Simulation summary

At the r2SCAN meta-GGA level, ZrNb2Al4 (I4/mmm) shows a R(589 nm) of 50.46 %, a RI at 589 nm of 3.439, an absorption index k at 589 nm of 2.840, a RI at 193 nm of 1.863 and an absorption index k at 193 nm of 2.505.
According to r2SCAN meta-GGA, CoV2Si2 (P4/mbm) has a R(589 nm) of 54.11 %, a RI at 589 nm of 4.292, a RI at 193 nm of 2.246 and an absorption index k at 193 nm of 1.794.
At the GGA-PBEsol level, ZrNbCN (Pmma) shows a R(589 nm) of 38.04 %, a RI at 589 nm of 2.409, an absorption index k at 589 nm of 1.983, a RI at 193 nm of 2.221 and an absorption index k at 193 nm of 2.335.
According to GGA-PBEsol, MgLa2CrO6 (R-3) (+0.8% biaxial strain in the (0001) plane) has a R(589 nm) of 18.95 %, a RI at 589 nm of 2.530, an absorption index k at 589 nm of 0.161, a RI at 193 nm of 2.113 and an absorption index k at 193 nm of 1.145.